Calculated properties

As dangling bond (backed by two Ga and one In) with S in place of the As near the interface of Al2O3 on In0.5Ga0.5As(110), 0.6 Å into In₀.₅Ga₀.₅As from interface 1 (top (110) face of In₀.₅Ga₀.₅As, in contact with Al₂O₃) by HISS (remark: one site in one model; shallow levels aren't counted) => stable charge state for E_F from E_V to E_C in In₀.₅Ga₀.₅As 0.00 e